RhAgP<sub>2</sub>O<sub>8</sub> [C2/m] by BEEF-vdW => magnetic moment 0.04 μB/atom
(1 0 1) FePt<sub>5</sub>Zn<sub>4</sub> surface [P4/mmm], d<sub>slab</sub> = 11.1 Å by r2SCAN => magnetic moment 0.39 μB/atom
(10-10) Co<sub>3</sub>Zn surface [R-3m], d<sub>slab</sub> = 6.5 Å by HSE06 => magnetic moment 1.44 μB/atom
FePd<sub>2</sub>Ni<sub>5</sub> [C2/m] by r2SCAN => magnetic moment 0.90 μB/atom
(1 1 0) TiAu<sub>2</sub>Cu surface [P4/mmm], d<sub>slab</sub> = 8.4 Å by HSE06 => magnetic moment 0.28 μB/atom
CrFe<sub>2</sub>Pd<sub>8</sub> [C2/m] by PBEsol (remark: not the ground state) => magnetic moment 0.99 μB/atom
Co4Ni [Immm] by PBEsol => magnetic moment 1.42 μB/atom
Ru5Ir6Co [Immm], (001) surface, 5.7 Å film by r2SCAN (remark: doubtful) => magnetic moment 0.30 μB/atom
(1 1 0) FeCo<sub>3</sub>Ga<sub>2</sub> surface [P4/mmm], d<sub>slab</sub> = 6.0 Å by HSE06 => magnetic moment 1.28 μB/atom
(1 1 0) Co<sub>2</sub>CuAl<sub>3</sub> surface [P4/mmm], d<sub>slab</sub> = 4.0 Å by HSE06 => magnetic moment 0.54 μB/atom
(0001) AmCl<sub>3</sub> surface [P6<sub>3</sub>/m], d<sub>slab</sub> = 8.2 Å by LDA+U => magnetic moment 1.50 μB/atom
(1 0 0) CoMnS<sub>3</sub> surface [P2<sub>1</sub>/m], d<sub>slab</sub> = 22.6 Å by PBEsol => magnetic moment 0.48 μB/atom
(1 1 0) IrRhCoAl<sub>3</sub> surface [P4mm], d<sub>slab</sub> = 6.2 Å by PBEsol (remark: doubtful) => magnetic moment 0.05 μB/atom
(3 1 1) L12 Fe<sub>3</sub>Pt surface, d<sub>slab</sub> = 4.4 Å by r2SCAN => magnetic moment 2.44 μB/atom
Nb<sub>4</sub>Mn<sub>4</sub>Ru<sub>4</sub>Al<sub>3</sub>Ga [P-43m] by OFR2 => magnetic moment 0.24 μB/atom
CoNi<sub>4</sub>Cu<sub>2</sub> [C2/m] by HSE06 (remark: doubtful: the cell isn't fully relaxed) => magnetic moment 0.74 μB/atom
Fe5Ni [C2/m] by r2SCAN (remark: not the ground state) => magnetic moment 2.26 μB/atom
MnCrFe<sub>4</sub>Pt<sub>2</sub>Pd<sub>4</sub> [P-1] by BEEF-vdW => magnetic moment 1.64 μB/atom
CoSb<sub>2</sub>O<sub>3</sub>Br<sub>2</sub> [P-1], 2D form, 1L by vdW-DF2 (remark: not the ground state) => magnetic moment 0.38 μB/atom
(0 0 1) Ti<sub>5</sub>MnIr<sub>6</sub> surface [P2/m], d<sub>slab</sub> = 6.6 Å by r2SCAN (remark: not the ground state) => magnetic moment 0.31 μB/atom
CaMn<sub>2</sub>NP, slab model of the (100) surface, thickness: approx. 7 Å, indexing: ordered cell, substitution: Fe for outermost Mn by HSE12s => magnetic moment 1.20 μB/atom
MnPt3Cu [Cmcm], (001) surface, 5.8 Å film by r2SCAN+rVV10 (remark: not the ground state) => magnetic moment 0.96 μB/atom
(10-10) Rb<sub>2</sub>LiTiCl<sub>6</sub> surface [P-3m1], d<sub>slab</sub> = 18.1 Å by HSE12s => magnetic moment 0.10 μB/atom
(1 1 1) CrRh<sub>3</sub> surface [Pm-3m], d<sub>slab</sub> = 6.5 Å by PBEsol => magnetic moment 0.38 μB/atom
TaTiCo<sub>6</sub> [Pmm2] by r2SCAN+rVV10 (remark: doubtful) => magnetic moment 0.88 μB/atom
(1 0 1) Rh<sub>4</sub>CoAl<sub>5</sub> surface [P4/mmm], d<sub>slab</sub> = 11.6 Å by HISS => magnetic moment 0.08 μB/atom
Cs2MnBr6 [Fm-3m], (111) surface, 12.2 Å film by HSE06 => magnetic moment 0.33 μB/atom
V<sub>3</sub>Mn<sub>2</sub>Al<sub>2</sub> [R-3m] by r2SCAN (remark: doubtful) => magnetic moment 0.36 μB/atom
(1 1 0) K<sub>2</sub>PuCl<sub>6</sub> surface [C2/m], d<sub>slab</sub> = 11.7 Å by HSE06 => magnetic moment 0.44 μB/atom
Cr<sub>3</sub>Pt<sub>3</sub>Au<sub>2</sub> [Cmmm] by HSE06 (remark: not the ground state) => magnetic moment 1.54 μB/atom
alpha-PbCl2-type MnF<sub>2</sub> by LDA (remark: not the ground state) => magnetic moment 1.67 μB/atom
CeGaO3 [R-3c] by PBEsol+SOC => magnetic moment 0.19 μB/atom